DFT results

DFT-r2SCAN predicts that CoAgAu5 in R3m (no spin) has a volume of 16.5 Å³/atom. DFT-PBEsol predicts that Bi₂Cu₄CoNi₅ in Cm, no. 8 has a volume of 13.1 Å³/atom. DFT-r2SCAN gives GaAl₅Ni₆ in Cmmm, no. 65 a volume of 11.8 Å³/atom. DFT-r2SCAN gives PtLaSbO₆ in P312, no. 149 (biaxial ε∥ = -0.8%, (101̄0) plane) a volume of 13.8 Å³/atom. DFT-PBEsol gives PtCr in P4/mmm, no. 123 a volume of 13.5 Å³/atom. MS-PBEl predicts that Al₈C₂S₇O in Cm, no. 8 (biaxial ε∥ = +1.5%, (010) plane) has a volume of 19.5 Å³/atom. DFT-r2SCAN gives VTa₂HfC₃ in R3m, no. 160 (biaxial ε∥ = -2%, (0001) plane) a volume of 11.9 Å³/atom. DFT (LDA) gives Al₄Ga₂N₅P in P3m1, no. 156 a volume of 11.8 Å³/atom.